## gaseous PtH(CH3)(cod), cod: 1,5-cyclooctadiene
ωB97X-D3(BJ) results
dipole moment μ: 4.08 D